Relaxed structures from a DFT study of cod adsorbed on Al/Cu-terminated η2-CuAl(001) (axes b < c < a)

They can include metastable forms and reference structures, such as a clean host or a free molecule. Learned potentials proposed many of the starting structures, and made any amorphous part.

A slab (Al60C8Cu55H12), relaxed in rev-vdW-DF2 with the first 80 atoms held:
135
Lattice="11.861 0 0 -5.7262 10.3872 0 0 0 30" pbc="T T F"
Al 3.222 1.439 6
Cu 5.719 1.651 6.026
Al -0.295 3.516 6
Cu 2.202 3.728 6.026
Al 8.048 5.594 6
Cu -1.315 5.806 6.026
Al 4.531 7.671 6
Cu 7.028 7.883 6.026
Al 1.013 9.749 6
Cu 3.511 9.961 6.026
Al 8.217 1.863 6.053
Al 4.699 3.94 6.053
Al 1.182 6.018 6.053
Al -2.335 8.095 6.053
Al 6.008 10.173 6.053
Cu 1.074 1.818 7.314
Cu 9.417 3.895 7.314
Cu 5.9 5.973 7.314
Cu 2.382 8.05 7.314
Cu -1.135 10.128 7.314
Cu 10.333 1.429 7.399
Cu 6.815 3.507 7.399
Cu 3.298 5.584 7.399
Cu -0.219 7.662 7.399
Cu -3.737 9.739 7.399
Al 5.745 1.694 8.638
Al 2.228 3.772 8.638
Al -1.29 5.849 8.638
Al 7.054 7.926 8.638
Al 3.536 10.004 8.638
Al 2.954 0.985 8.86
Al -0.563 3.063 8.86
Al 7.78 5.14 8.86
Al 4.263 7.217 8.86
Al 0.745 9.295 8.86
Al 0.163 0.276 9.083
Al 8.507 2.353 9.083
Al 4.989 4.431 9.083
Al 1.472 6.508 9.083
Al -2.046 8.586 9.083
Cu 7.436 0.541 10.321
Cu 3.919 2.618 10.321
Cu 0.401 4.696 10.321
Cu -3.116 6.773 10.321
Cu 5.227 8.851 10.321
Cu 4.834 0.152 10.406
Cu 1.317 2.229 10.406
Cu -2.201 4.307 10.406
Cu 6.143 6.384 10.406
Cu 2.625 8.462 10.406
Al 9.552 0.107 11.668
Cu 0.189 0.319 11.694
Al 2.686 0.531 11.72
Al 6.035 2.185 11.668
Cu 8.532 2.397 11.694
Al -0.832 2.608 11.72
Al 2.517 4.262 11.668
Cu 5.015 4.474 11.694
Al 7.512 4.686 11.72
Al -1 6.34 11.668
Cu 1.497 6.551 11.694
Al 3.995 6.763 11.72
Al -4.518 8.417 11.668
Cu -2.02 8.629 11.694
Al 0.477 8.841 11.72
Cu 7.404 0.486 12.982
Cu 3.886 2.564 12.982
Cu 0.369 4.641 12.982
Cu -3.148 6.718 12.982
Cu 5.195 8.796 12.982
Cu 4.802 0.097 13.067
Cu 1.284 2.175 13.067
Cu -2.233 4.252 13.067
Cu 6.111 6.33 13.067
Cu 2.593 8.407 13.067
Al 0.214 0.362 14.305
Al 8.557 2.44 14.305
Al 5.04 4.517 14.305
Al 1.523 6.595 14.305
Al -1.995 8.672 14.305
Al 5.785 1.761 14.529
Al 2.269 3.834 14.531
Al -1.244 5.915 14.53
Al 7.119 7.996 14.512
Al 3.522 10.031 14.596
Al -0.53 3.114 14.733
Al 4.303 7.226 14.72
Al 0.733 9.357 14.747
Al 2.975 1.028 14.755
Al 7.811 5.187 14.755
Cu 10.287 1.291 15.99
Cu 5.45 9.242 16.018
Cu 6.732 3.366 16.067
Cu 3.207 5.438 16.072
Cu -0.293 7.522 16.073
Cu -3.863 9.622 16.087
Cu 7.717 0.966 16.187
Cu 4.161 3.039 16.178
Cu 0.671 5.133 16.185
Cu -2.857 7.206 16.168
Al 8.932 3.029 17.117
Al 5.405 5.144 17.116
Al 1.939 7.291 17.11
Al -1.635 9.291 17.116
Cu -0.49 3.192 17.221
Cu 4.365 7.378 17.206
Cu 0.87 9.463 17.248
Cu 3.007 1.104 17.259
Al 5.516 1.299 17.305
Al 1.929 3.269 17.256
Cu 7.87 5.292 17.257
Al -1.515 5.448 17.296
Al 6.821 7.574 17.287
Al 0.392 0.775 17.569
Al 3.471 9.781 17.604
C 11.533 0.032 19.324
H 6.169 9.37 19.256
C 10.003 0.003 19.384
H 9.627 1.047 19.455
H 4.263 7.648 19.75
H 1.489 0.66 20.31
H 2.554 9.428 20.294
C 0.399 0.691 20.503
C 3.629 9.564 20.524
H 0.129 1.762 20.562
C 4.228 8.17 20.737
H 3.516 7.563 21.329
H 5.905 6.973 21.441
C 5.583 8.02 21.373
H 3.64 10.119 21.476
C 0.14 0.044 21.891
C 6.425 8.934 21.881
H 11.005 0.339 22.246
H -4.498 8.549 22.296
H 0.856 0.475 22.609

A slab (Al60C8Cu55H12), relaxed in rev-vdW-DF2 with the first 80 atoms held:
135
Lattice="11.861 0 0 -5.7262 10.3872 0 0 0 30" pbc="T T F"
Al 3.222 1.439 6
Cu 5.719 1.651 6.026
Al -0.295 3.516 6
Cu 2.202 3.728 6.026
Al 8.048 5.594 6
Cu -1.315 5.806 6.026
Al 4.531 7.671 6
Cu 7.028 7.883 6.026
Al 1.013 9.749 6
Cu 3.511 9.961 6.026
Al 8.217 1.863 6.053
Al 4.699 3.94 6.053
Al 1.182 6.018 6.053
Al -2.335 8.095 6.053
Al 6.008 10.173 6.053
Cu 1.074 1.818 7.314
Cu 9.417 3.895 7.314
Cu 5.9 5.973 7.314
Cu 2.382 8.05 7.314
Cu -1.135 10.128 7.314
Cu 10.333 1.429 7.399
Cu 6.815 3.507 7.399
Cu 3.298 5.584 7.399
Cu -0.219 7.662 7.399
Cu -3.737 9.739 7.399
Al 5.745 1.694 8.638
Al 2.228 3.772 8.638
Al -1.29 5.849 8.638
Al 7.054 7.926 8.638
Al 3.536 10.004 8.638
Al 2.954 0.985 8.86
Al -0.563 3.063 8.86
Al 7.78 5.14 8.86
Al 4.263 7.217 8.86
Al 0.745 9.295 8.86
Al 0.163 0.276 9.083
Al 8.507 2.353 9.083
Al 4.989 4.431 9.083
Al 1.472 6.508 9.083
Al -2.046 8.586 9.083
Cu 7.436 0.541 10.321
Cu 3.919 2.618 10.321
Cu 0.401 4.696 10.321
Cu -3.116 6.773 10.321
Cu 5.227 8.851 10.321
Cu 4.834 0.152 10.406
Cu 1.317 2.229 10.406
Cu -2.201 4.307 10.406
Cu 6.143 6.384 10.406
Cu 2.625 8.462 10.406
Al 9.552 0.107 11.668
Cu 0.189 0.319 11.694
Al 2.686 0.531 11.72
Al 6.035 2.185 11.668
Cu 8.532 2.397 11.694
Al -0.832 2.608 11.72
Al 2.517 4.262 11.668
Cu 5.015 4.474 11.694
Al 7.512 4.686 11.72
Al -1 6.34 11.668
Cu 1.497 6.551 11.694
Al 3.995 6.763 11.72
Al -4.518 8.417 11.668
Cu -2.02 8.629 11.694
Al 0.477 8.841 11.72
Cu 7.404 0.486 12.982
Cu 3.886 2.564 12.982
Cu 0.369 4.641 12.982
Cu -3.148 6.718 12.982
Cu 5.195 8.796 12.982
Cu 4.802 0.097 13.067
Cu 1.284 2.175 13.067
Cu -2.233 4.252 13.067
Cu 6.111 6.33 13.067
Cu 2.593 8.407 13.067
Al 0.214 0.362 14.305
Al 8.557 2.44 14.305
Al 5.04 4.517 14.305
Al 1.523 6.595 14.305
Al -1.995 8.672 14.305
Al 5.78 1.762 14.529
Al 2.266 3.838 14.529
Al 7.085 8.014 14.516
Al 3.572 10.075 14.531
Al -1.263 5.85 14.599
Al -0.504 3.081 14.745
Al 7.768 5.182 14.721
Al 0.773 9.349 14.732
Al 2.982 1.023 14.756
Al 4.287 7.266 14.753
Cu -2.877 7.161 16.033
Cu -0.319 7.556 15.99
Cu 10.243 1.3 16.074
Cu 6.732 3.357 16.07
Cu 3.214 5.443 16.067
Cu -3.78 9.572 16.091
Cu 7.688 0.989 16.186
Cu 4.169 3.034 16.176
Cu 0.636 5.147 16.18
Cu 5.482 9.286 16.169
Al 0.58 0.98 17.112
Al 8.961 3.141 17.124
Al 5.412 5.138 17.116
Al 1.856 7.205 17.12
Cu -0.477 3.254 17.244
Cu 7.869 5.308 17.203
Cu 0.822 9.419 17.217
Cu 3.031 1.088 17.261
Al 5.445 1.186 17.251
Al 1.991 3.383 17.307
Cu 4.351 7.369 17.255
Al 6.858 7.548 17.288
Al 3.293 9.612 17.296
Al -1.461 5.678 17.609
Al -1.734 9.014 17.581
C -1.265 6.659 19.378
C -1.88 8.066 19.385
H -0.163 6.775 19.453
H -2.976 7.958 19.538
H -2.195 4.8 20.138
H -0.295 9.317 20.196
H -1.925 9.953 20.43
C -1.746 5.734 20.53
C -1.33 9.021 20.458
H 0.074 4.656 20.929
H -2.564 6.222 21.081
C -0.62 5.317 21.485
C -1.316 8.493 21.92
C 0.204 6.412 22.103
H -2.234 7.921 22.113
H -1.037 4.675 22.285
C -0.078 7.711 22.276
H 1.191 6.083 22.448
H -1.358 9.367 22.59
H 0.718 8.317 22.725

A slab (Al60C8Cu55H12), relaxed in rev-vdW-DF2 with the first 80 atoms held:
135
Lattice="11.861 0 0 -5.7262 10.3872 0 0 0 30" pbc="T T F"
Al 3.222 1.439 6
Cu 5.719 1.651 6.026
Al -0.295 3.516 6
Cu 2.202 3.728 6.026
Al 8.048 5.594 6
Cu -1.315 5.806 6.026
Al 4.531 7.671 6
Cu 7.028 7.883 6.026
Al 1.013 9.749 6
Cu 3.511 9.961 6.026
Al 8.217 1.863 6.053
Al 4.699 3.94 6.053
Al 1.182 6.018 6.053
Al -2.335 8.095 6.053
Al 6.008 10.173 6.053
Cu 1.074 1.818 7.314
Cu 9.417 3.895 7.314
Cu 5.9 5.973 7.314
Cu 2.382 8.05 7.314
Cu -1.135 10.128 7.314
Cu 10.333 1.429 7.399
Cu 6.815 3.507 7.399
Cu 3.298 5.584 7.399
Cu -0.219 7.662 7.399
Cu -3.737 9.739 7.399
Al 5.745 1.694 8.638
Al 2.228 3.772 8.638
Al -1.29 5.849 8.638
Al 7.054 7.926 8.638
Al 3.536 10.004 8.638
Al 2.954 0.985 8.86
Al -0.563 3.063 8.86
Al 7.78 5.14 8.86
Al 4.263 7.217 8.86
Al 0.745 9.295 8.86
Al 0.163 0.276 9.083
Al 8.507 2.353 9.083
Al 4.989 4.431 9.083
Al 1.472 6.508 9.083
Al -2.046 8.586 9.083
Cu 7.436 0.541 10.321
Cu 3.919 2.618 10.321
Cu 0.401 4.696 10.321
Cu -3.116 6.773 10.321
Cu 5.227 8.851 10.321
Cu 4.834 0.152 10.406
Cu 1.317 2.229 10.406
Cu -2.201 4.307 10.406
Cu 6.143 6.384 10.406
Cu 2.625 8.462 10.406
Al 9.552 0.107 11.668
Cu 0.189 0.319 11.694
Al 2.686 0.531 11.72
Al 6.035 2.185 11.668
Cu 8.532 2.397 11.694
Al -0.832 2.608 11.72
Al 2.517 4.262 11.668
Cu 5.015 4.474 11.694
Al 7.512 4.686 11.72
Al -1 6.34 11.668
Cu 1.497 6.551 11.694
Al 3.995 6.763 11.72
Al -4.518 8.417 11.668
Cu -2.02 8.629 11.694
Al 0.477 8.841 11.72
Cu 7.404 0.486 12.982
Cu 3.886 2.564 12.982
Cu 0.369 4.641 12.982
Cu -3.148 6.718 12.982
Cu 5.195 8.796 12.982
Cu 4.802 0.097 13.067
Cu 1.284 2.175 13.067
Cu -2.233 4.252 13.067
Cu 6.111 6.33 13.067
Cu 2.593 8.407 13.067
Al 0.214 0.362 14.305
Al 8.557 2.44 14.305
Al 5.04 4.517 14.305
Al 1.523 6.595 14.305
Al -1.995 8.672 14.305
Al 5.786 1.762 14.529
Al 2.27 3.84 14.528
Al -1.245 5.913 14.535
Al 7.108 7.994 14.524
Al 3.527 10.034 14.6
Al -0.528 3.104 14.727
Al 4.296 7.232 14.704
Al 2.972 1.032 14.756
Al 7.819 5.185 14.751
Al 0.738 9.365 14.754
Cu 10.286 1.291 16.008
Cu 6.732 3.375 16.058
Cu 3.215 5.44 16.068
Cu -0.284 7.525 16.069
Cu 5.451 9.262 16.068
Cu -3.855 9.618 16.088
Cu 7.722 0.982 16.199
Cu 4.163 3.043 16.175
Cu 0.678 5.146 16.189
Cu -2.86 7.215 16.171
Al 8.928 3.05 17.105
Al 5.423 5.157 17.109
Al 1.96 7.313 17.085
Al -1.61 9.306 17.081
Cu -0.493 3.21 17.197
Al 1.925 3.265 17.241
Cu 4.389 7.374 17.169
Cu 3.008 1.106 17.263
Al 5.519 1.31 17.307
Cu 7.87 5.313 17.258
Al -1.516 5.463 17.303
Cu 0.887 9.473 17.26
Al 6.857 7.632 17.366
Al 0.398 0.728 17.567
Al 3.466 9.835 17.655
H 4.517 7.866 19.225
H 10.92 1.575 19.316
C 11.353 0.554 19.393
C 4.355 10.056 19.509
H 2.385 0.265 19.693
H -3.149 8.295 19.757
C 4.399 8.614 20.052
H 9.368 0.219 20.153
H 6.953 6.827 20.2
C -4.059 8.732 20.192
C 6.792 7.881 20.457
H 3.399 8.395 20.465
C -3.971 10.196 20.487
C 0.466 0.638 20.591
H 0.798 1.689 20.668
C 5.468 8.197 21.091
H -3.374 10.323 21.413
H -0.06 0.434 21.54
H 5.104 7.28 21.581
H 5.563 8.957 21.878

A slab (Al60C8Cu55H12), relaxed in rev-vdW-DF2 with the first 80 atoms held:
135
Lattice="11.861 0 0 -5.7262 10.3872 0 0 0 30" pbc="T T F"
Al 3.222 1.439 6
Cu 5.719 1.651 6.026
Al -0.295 3.516 6
Cu 2.202 3.728 6.026
Al 8.048 5.594 6
Cu -1.315 5.806 6.026
Al 4.531 7.671 6
Cu 7.028 7.883 6.026
Al 1.013 9.749 6
Cu 3.511 9.961 6.026
Al 8.217 1.863 6.053
Al 4.699 3.94 6.053
Al 1.182 6.018 6.053
Al -2.335 8.095 6.053
Al 6.008 10.173 6.053
Cu 1.074 1.818 7.314
Cu 9.417 3.895 7.314
Cu 5.9 5.973 7.314
Cu 2.382 8.05 7.314
Cu -1.135 10.128 7.314
Cu 10.333 1.429 7.399
Cu 6.815 3.507 7.399
Cu 3.298 5.584 7.399
Cu -0.219 7.662 7.399
Cu -3.737 9.739 7.399
Al 5.745 1.694 8.638
Al 2.228 3.772 8.638
Al -1.29 5.849 8.638
Al 7.054 7.926 8.638
Al 3.536 10.004 8.638
Al 2.954 0.985 8.86
Al -0.563 3.063 8.86
Al 7.78 5.14 8.86
Al 4.263 7.217 8.86
Al 0.745 9.295 8.86
Al 0.163 0.276 9.083
Al 8.507 2.353 9.083
Al 4.989 4.431 9.083
Al 1.472 6.508 9.083
Al -2.046 8.586 9.083
Cu 7.436 0.541 10.321
Cu 3.919 2.618 10.321
Cu 0.401 4.696 10.321
Cu -3.116 6.773 10.321
Cu 5.227 8.851 10.321
Cu 4.834 0.152 10.406
Cu 1.317 2.229 10.406
Cu -2.201 4.307 10.406
Cu 6.143 6.384 10.406
Cu 2.625 8.462 10.406
Al 9.552 0.107 11.668
Cu 0.189 0.319 11.694
Al 2.686 0.531 11.72
Al 6.035 2.185 11.668
Cu 8.532 2.397 11.694
Al -0.832 2.608 11.72
Al 2.517 4.262 11.668
Cu 5.015 4.474 11.694
Al 7.512 4.686 11.72
Al -1 6.34 11.668
Cu 1.497 6.551 11.694
Al 3.995 6.763 11.72
Al -4.518 8.417 11.668
Cu -2.02 8.629 11.694
Al 0.477 8.841 11.72
Cu 7.404 0.486 12.982
Cu 3.886 2.564 12.982
Cu 0.369 4.641 12.982
Cu -3.148 6.718 12.982
Cu 5.195 8.796 12.982
Cu 4.802 0.097 13.067
Cu 1.284 2.175 13.067
Cu -2.233 4.252 13.067
Cu 6.111 6.33 13.067
Cu 2.593 8.407 13.067
Al 0.214 0.362 14.305
Al 8.557 2.44 14.305
Al 5.04 4.517 14.305
Al 1.523 6.595 14.305
Al -1.995 8.672 14.305
Al 5.789 1.768 14.526
Al 2.273 3.84 14.531
Al 3.573 10.067 14.525
Al -1.236 5.885 14.561
Al 7.047 7.964 14.584
Al 2.997 1.03 14.721
Al -0.511 3.082 14.72
Al 4.256 7.274 14.735
Al 7.8 5.196 14.832
Al 0.76 9.345 14.763
Cu -2.889 7.157 16.02
Cu -3.771 9.604 15.988
Cu 10.247 1.281 16.05
Cu 6.725 3.366 16.074
Cu 3.235 5.445 16.067
Cu -0.357 7.552 16.096
Cu 7.682 0.968 16.174
Cu 4.186 3.061 16.179
Cu 0.658 5.152 16.17
Cu 5.51 9.275 16.166
Al 8.967 3.152 17.009
Al 0.588 0.976 17.083
Al 5.474 5.203 17.118
Al 1.895 7.221 17.098
Cu 3.023 1.13 17.197
Al 5.449 1.199 17.249
Cu -0.473 3.233 17.186
Cu 4.402 7.381 17.226
Al 1.995 3.4 17.304
Cu 0.799 9.419 17.271
Al 3.316 9.609 17.296
Cu 7.888 5.324 17.47
Al -1.456 5.637 17.503
Al 7.008 7.679 17.564
Al -1.824 9.062 17.609
C -4.198 8.399 19.338
C -2.715 8.843 19.442
H -4.822 9.316 19.383
C 8.64 5.426 19.516
C -1.744 5.756 19.503
H 8.533 4.335 19.617
H -2.743 9.925 19.688
H -1.188 4.835 19.771
H -0.166 7.194 19.758
C -1.1 6.91 20.282
H 6.03 7.393 20.277
C 7.12 7.476 20.436
H 6.844 5.346 20.643
C 7.698 6.038 20.553
C -1.884 8.199 20.564
H -1.136 8.942 20.891
H -0.764 6.524 21.264
H -2.531 8.043 21.445
H 7.225 7.968 21.422
H 8.241 5.965 21.517
